Calculated properties

B3-type Al0.67Sc0.33N with cation-site occupancies of 8.33% Zn and 8.33% Ti, stress-free, Al24Sc16Ti4Zn4N48 SQS supercell, one configuration | DFT-r2SCAN (remark: not checked against measurements) | ΔE relative to wurtzite 101.4 meV per formula unit
α-cristobalite SiO2(101) with 4.9 single silanols per nm², band of the O-H stretch of OH bonded to Si (one mode per cell) at the reacting site after the step O-HfI3* + H2S → O-HfI2(SH)* + HI (earlier: HfI4 binds at O-H and loses I as HI), 1.6 nm² cell | rev-vdW-DF2 (remark: the product may have lower forms) | average length of the bonds undergoing the stretching vibration 0.973 angstrom
amorphous Ga2O3 (a-Ga2O3), O atom (bonded to 3 Ga; 1.94 Å from the defect) at interstitial H (charge +1; as a hydroxyl; nearest metals Ga at 2.3 Å, Ga at 2.4 Å, Ga at 2.7 Å, Ga at 2.7 Å and Ga at 3.0 Å) | LAK on r2SCAN geometries (remark: such values missed their lab check; a learned potential made the glass) | ¹⁷O quadrupolar coupling constant C_Q 4.72 MHz
slab of hexagonal wurtzite Al0.75Y0.25N(0001) in contact on both sides with the Zr-terminated surface of short-circuited ZrB2(0001) electrodes, 8 cation planes thick, ordered alloy with zigzag chains of the rarer cation, AlB2-type ZrB2 strained to fit the film, abrupt single-domain model, at the interface that the polarization points away from | r2SCAN+rVV10 (remark: not checked against measurements; the electrode is strained by up to 5.6%) | interlayer spacing between the last cation layer of the film and the first electrode layer 2.41 angstrom | buckling of the interfacial electrode plane 0.03 angstrom | area-normalized Bader charge of the adjacent half-electrode 6.46 e/nm² | Bader atomic charge averaged over the film's outermost N atoms -2.25 e | maximum N–cation rumpling at the film's termination (positive for N outward) 0.78 angstrom
gaseous AlCl2(hmds), name: (bis(trimethylsilyl)amido)dichloroaluminium | binary-encounter-Bethe (BEB) theory on Hartree-Fock orbitals with an ωB97M-V threshold (remark: this method missed its lab check) | peak value of the total electron ionisation cross-section Q_ion 32.8 Å²
amorphous In-Ga-Zn oxide (In:Ga:Zn = 1:3:2), Ga atom (bonded to 4 O at 1.82 to 1.89 Å) (the higher in coupling of 2 such), defect-free, quenched sample 8 | HSE06 on r2SCAN geometries (remark: such values missed their lab check; a learned potential made the glass) | ⁷¹Ga quadrupole coupling C_Q (eQV_zz/h) 15.3 MHz
diffusion of magnesium in bulk rhodium | DFT-r2SCAN (remark: this method missed its lab check) | Em of the substitutional Mg–Rh vacancy pair 1.85 eV
aqueous conversion of [Ti(HPO4)2(OH)2(H2O)]²⁻ (distorted octahedral, singlet, ligand bound by 3 phosphoryl O, protonated at phosphoryl O ×2) to [Ti(HPO4)2(OH)2]²⁻ (trigonal bipyramidal, singlet, ligand bound by 3 phosphoryl O, protonated at phosphoryl O ×2), balanced by liquid water; ligand, in any protonation state: phosphate | LC-ωPBE-D3(BJ)/SMD//B3LYP-D4 with no outer waters (remark: not checked against measurements) | change in standard Gibbs free energy at 25 °C -6.4 kJ mol⁻¹
3/4-ML F-covered GaN(0001) (ML = one F per top Ga), reaction GaBr* + F* + HBr(g) → GaBr2* + HF(g) at a top Ga atom (originally bonded to 3 N and 3 F), surface unit cell of 1.40 nm² | r2SCAN+rVV10 (remark: not checked against measurements; a state may be metastable; the polar slab has an unscreened field) | ligand-uptake reaction energy -0.56 eV
fully strained Al0.25Ga0.75As epilayer on GaAs(001), Al atom (bonded to 1 Ga at 2.41 Å and 3 As at 2.46 Å; bonded to the added Ga; 3.5 Å into the Al0.25Ga0.75As from the interface) at Ga on As's site (charge -1; spin moment 1 μB; 4.9 Å into the Al0.25Ga0.75As from the interface) in a stack | DFT-HSE06 (remark: one small model of the interface; the alloy is an ordered stand-in; not converged with the cell's size) | ground-state intrinsic atomic orbital charge q_IAO of Al 0.21 e
Mo(110)/a-SiO2/Mo(110) stack with 1.8 extra O atoms per nm², Si atom (bonded to 3 O at 1.64 to 1.70 Å and 1 N at 1.74 Å; bonded to the added N; 3.0 Å into the amorphous SiO2 from the electrode's outer plane) at N on O's site (1.5 Å outside the electrode's outer plane) in a stack | LAK ΔSCF on r2SCAN geometries (remark: atoms' shifts narrowly missed their lab check; one small model of the interface; the stack has a lower, rebuilt form; the frozen core made Si's shifts 12% too large in test molecules) | Si 2p core-level shift relative to the same atom in the defect-free structure -0.36 eV
regular Si-Si bond with added S near the interface of SiO2 on Si(001), in the amorphous SiO2, 0.2 Å away from interface 2 | DFT-HSE06 (remark: one site in one model; shallow levels aren't counted; includes a wider rearrangement of the stack) | q for all EF within the Si band gap 0.00 e
zinc-blende SiC (3C, F-43m) with 6.25% Tl substitution on the C sublattice (3.0×10²¹ dopants/cm³), neutral dopants on a regular lattice, r2SCAN cell of the dopant-free crystal, SOC off | TASK on r2SCAN geometries (remark: not checked against measurements) | net magnetisation per impurity atom 0.13 μ_B | local magnetization on Tl 0.03 μ_B | spin moment on the atoms adjacent to Tl 0.02 μ_B
shorted FeCAP made of (001)-oriented Pca21 HfO2 and W(110) electrodes, 8 cation planes thick, bcc W strained to fit the film, abrupt single-domain model, polarization counted from cubic fluorite, with 1/2 O removed for each outermost cation at its top interface | r2SCAN+rVV10 (remark: not checked against measurements; such voltages were far off in lab checks, mostly with the wrong sign) | internal bias voltage at zero displacement field (top minus bottom electron barrier height) -0.39 V
W in No. 229, ordered alloy with Mo on 1 of 16 W sites, uncharged W15Mo ordered cell, symmetry Pm-3m, pulled along [100] under uniaxial stress | DFT-r2SCAN | true stress at 1% tensile strain 4.21 GPa | true stress at 2.5% tensile strain 10.0 GPa | true stress at 5% tensile strain 18.8 GPa | true stress at 7.5% tensile strain 25.7 GPa | true stress at 10% tensile strain 30.0 GPa | true stress at 12.5% tensile strain 31.6 GPa
ZrO2(-111) (monoclinic, hydroxylated, bridging OH at 4.5 nm⁻²), Ru atom (bonded to 10 C) of intact adsorbed Ru(EtCp)2, surface coverage 0.75 nm⁻² | r2SCAN on r2SCAN+rVV10 geometries | Bader charge on Ru in the ground state 0.60 e | Bader charge of Ru with the core hole (hole charge included) 0.37 e | increase in the adsorbate's Bader electron population with the core hole (an overestimate of the charge transfer) 0.08